Calculated properties

OsOBr2 (Immm) was studied in LDA, where its DOS near E_F (about ±0.2 eV) equals 0.227 states/eV per atom and its ⟨v_F⟩ equals 7.896 10⁵ m/s.

Within PBEsol, TaHfV2N4 (Pmm2) (with the lattice vectors of TaNbV2N4) is found to have a DOS near E_F (about ±0.2 eV) of 0.510 states/eV per atom.

Within HISS, Zr2CoNi (P21/m) (+1% biaxial strain in the (001) plane) is found to have a DOS near E_F (about ±0.2 eV) of 0.592 states/eV per atom, an elastic strain energy of 1.665 meV/atom and a ⟨σ_∥⟩ (tension positive) of 1.698 GPa.

Within r2SCAN+rVV10, Pb4Bi2O (I4/mmm) is found to have a DOS near E_F (about ±0.2 eV) of 0.192 states/eV per atom.

Within HSE06, CaCuGe (P4/nmm) is found to have a DOS near E_F (about ±0.2 eV) of 0.414 states/eV per atom.

D022 NbPd3 (I4/mmm) (-1.5% biaxial strain in the (110) plane, other dimensions held) was studied in HSE06, where its DOS near E_F (about ±0.2 eV) equals 0.322 states/eV per atom, its ⟨v_F⟩ equals 6.102 10⁵ m/s, its elastic strain energy equals 11.42 meV/atom and its ⟨σ_∥⟩ (tension positive) equals -8.420 GPa.

Within r2SCAN+rVV10, In4GeS3 (I4/mmm) (+2% [100] uniaxial strain, lateral dimensions fixed) is found to have a DOS near E_F (about ±0.2 eV) of 0.249 states/eV per atom.

Within r²SCAN, hexagonal Pd2Si is found to have a DOS near E_F (about ±0.2 eV) of 0.203 states/eV per atom.

Within HSE06, Ti (P6/mmm) (-1.5% uniaxial strain along [0001]) is found to have a DOS near E_F (about ±0.2 eV) of 0.374 states/eV per atom, a ⟨v_F⟩ of 2.133 10⁵ m/s, an elastic strain energy of 3.457 meV/atom and a stress along the uniaxial loading direction (positive for tension) of -4.735 GPa.

Mg2Hf2AsP3 (Pm) (at 1.5 GPa) was studied in HSE06, where its DOS near E_F (about ±0.2 eV) equals 0.100 states/eV per atom.

Ca3InO (Pm-3m) was studied in HSE12s+SOC, where its DOS near E_F (about ±0.2 eV) equals 0.506 states/eV per atom.

Within HSE06, W2AlRh (Pmm2) is found to have a DOS near E_F (about ±0.2 eV) of 0.368 states/eV per atom and a ⟨v_F⟩ of 4.937 10⁵ m/s.